Computed values

Task: estimate the DFT (PBEsol) result for PbSnSSe (Pmm2, no. 25) (remark: doubtful: it includes the strain energy of another functional's geometry).
Answer: E_form -0.46 eV/atom

Task: estimate the PBE+D3(BJ) result for the zinc tin oxide ZnSnO3 (C2/m, no. 12).
Answer: E_form -1.49 eV/atom

Task: estimate the SevenNet-l3i5 (machine-learned potential) result for Hg2SeTe (R3m, no. 160).
Answer: E_form -0.18 eV/atom

Task: estimate the PET-MAD-S 1.6 (machine-learned potential) result for Si3C2Ge (P3m1, no. 156) (remark: doubtful: it includes the strain energy of another functional's geometry).
Answer: E_form 0.16 eV/atom

Q: What does DFT (PBEsol) give for wolframite-type ScTaO4 (P2/c)?
A: The E_form is -3.29 eV/atom.

Q: What does WC give for InGaBAs3 (P3m1, no. 156) (remark: doubtful: it includes the strain energy of another functional's geometry)?
A: The E_form is 0.09 eV/atom.

Q: What does PET-OMat-S (machine-learned potential) give for Rb2LiInCl6 (P4/mmm)?
A: The E_form is -1.73 eV/atom.

Task: estimate the DFT (PBEsol) result for a sheet of zirconium selenide ZrSe2.
Answer: E_form -1.32 eV/atom

Task: estimate the r2SCAN+rVV10 result for the strontium silver cadmium oxide SrAg4CdO4 (C2, no. 5) (remark: doubtful: it includes the strain energy of another functional's geometry).
Answer: E_form -0.87 eV/atom

Task: estimate the PET-OMAD-S (machine-learned potential) result for a sheet of titanium molybdenum selenide TiMoSe4.
Answer: E_form -0.82 eV/atom

Task: estimate the MS2 result for In3PAs2 (P3m1, no. 156).
Answer: E_form -0.23 eV/atom

Task: estimate the DFT (PBE) result for WTeO6 (P4mm, no. 99).
Answer: E_form -1.42 eV/atom

Q: What does PET-OMAD-S (machine-learned potential) give for Ag3In3Sn2 (Pmm2)?
A: The E_form is 0.06 eV/atom.

Q: What does DFT (PBE) give for Sn2CSi5 (Cmm2, no. 35)?
A: The E_form is 0.35 eV/atom.

Q: What does r2SCAN meta-GGA give for MgHgO2 (P3m1)?
A: The E_form is -1.49 eV/atom.

Q: What does MACE-MPA-0 (machine-learned potential) give for MoNi3 (Pmmn)?
A: The E_form is -0.10 eV/atom.

Q: What does DFT (PBEsol) give for the lanthanum bismuth aluminum oxide LaBiAl2O6 (R32, no. 155)?
A: The E_form is -2.83 eV/atom.

Task: estimate the RPBE result for GeGaSbS4 (I-4m2).
Answer: E_form -0.15 eV/atom

Task: estimate the DFT (PBE) result for the silver tantalum niobium oxide Ag2TaNbO6 (R3, no. 146).
Answer: E_form -1.91 eV/atom

Q: What does DFT-LDA give for InBN2 (P-3m1, no. 164)?
A: The E_form is -0.14 eV/atom.

Q: What does PET-OMAD-S (machine-learned potential) give for the indium gallium nitride In2GaN3 (P3m1, no. 156)?
A: The E_form is -0.14 eV/atom.

Task: estimate the DFT (PBE) result for the hafnium vanadium germanide Hf2V3Ge (P6_3/mmc, no. 194).
Answer: E_form -0.28 eV/atom

Q: What does r2SCAN meta-GGA give for the scandium indium gallium nitride Sc2InGaN4 (Fmmm, no. 69) (remark: doubtful: it includes the strain energy of another functional's geometry)?
A: The E_form is -1.07 eV/atom.

Task: estimate the DFT-LDA result for the hafnium titanium nitride HfTiN2 (P4/mmm, no. 123).
Answer: E_form -2.17 eV/atom

Task: estimate the DFT (PBEsol) result for NiAuSn2 (P-3m1).
Answer: E_form -0.18 eV/atom

Task: estimate the MACE-MPA-0+D3(BJ) (machine-learned potential) result for the strontium aluminum hafnium oxide SrAl2HfO6 (P4/mmm, no. 123).
Answer: E_form -3.17 eV/atom

Q: What does PET-OMAD-S (machine-learned potential) give for Pb3C2Ge (P3m1)?
A: The E_form is 1.20 eV/atom.

Task: estimate the MACE-MPA-0 (machine-learned potential) result for AlB7N8 (Imm2, no. 44) (remark: doubtful: it includes the strain energy of another functional's geometry).
Answer: E_form -1.06 eV/atom

Q: What does DFT-LDA give for the cesium thallium bismuth chloride Cs2TlBiCl6 (Fm-3m, no. 225) (remark: doubtful: it includes the strain energy of another functional's geometry)?
A: The E_form is -1.54 eV/atom.

Q: What does WC give for the tin zirconium titanium oxide Sn2ZrTiO6 (P4/mmm, no. 123) (remark: doubtful: it includes the strain energy of another functional's geometry)?
A: The E_form is -2.31 eV/atom.

Task: estimate the SevenNet-l3i5+D3(BJ) (machine-learned potential) result for Al2SeS (P-6m2, no. 187).
Answer: E_form -0.78 eV/atom

Q: What does PET-MAD-S 1.6+D3(BJ) (machine-learned potential) give for Ca2NH (P-3m1)?
A: The E_form is -0.91 eV/atom.